Computed values

An H atom (of a hydroxyl; nearest O at 0.985 and 1.84 Å; its O has In at 2.13 Å (which has 6 O), In at 2.16 Å (6 O)) at interstitial H (charge +1; as a hydroxyl; nearest metals In at 2.5 Å, In at 2.6 Å, In at 2.7 Å, In at 2.7 Å and Ga at 3.2 Å) in non-crystalline In-Ga oxide of metal composition In:Ga = 2:1 was studied in LAK on r²SCAN geometries (remark: such values missed their lab check, which had only other elements; a learned potential made the glass), where its ²H quadrupole coupling C_Q (eQV_zz/h) equals 0.232 MHz and its η (EFG) equals 0.05.

An H atom (neighbours In at 1.88 Å (which has 4 O), Zn at 2.00 Å (4 O), In at 2.24 Å (5 O); nearest O at 2.51 and 2.54 Å) at interstitial H (charge -1; as H on metal; nearest metals In at 1.9 Å, Zn at 2.0 Å, In at 2.2 Å, In at 3.2 Å and In at 3.2 Å) in non-crystalline In-Zn oxide of metal composition In:Zn = 1:2 was studied in LAK on r²SCAN geometries (remark: such values missed their lab check, which had only other elements; a learned potential made the glass; usually not the lowest form at this charge; the sign means little, as η is near 1), where its ²H quadrupole coupling C_Q (eQV_zz/h) equals 0.035 MHz and its η (EFG) equals 0.89.

An H atom (neighbours Zn at 1.70 Å (which has 3 O), Ga at 1.72 Å (4 O); nearest O at 2.50 and 2.55 Å) at interstitial H (charge -1; as H on metal; nearest metals Zn at 1.7 Å, Ga at 1.7 Å, Ga at 2.7 Å, Zn at 2.8 Å and Zn at 3.1 Å) in non-crystalline Ga-Zn oxide of metal composition Ga:Zn = 1:2 was studied in r2SCAN (remark: such values missed their lab check, which had only other elements; a learned potential made the glass; usually not the lowest form at this charge), where its ²H quadrupole coupling C_Q (eQV_zz/h) equals 0.065 MHz and its η (EFG) equals 0.24.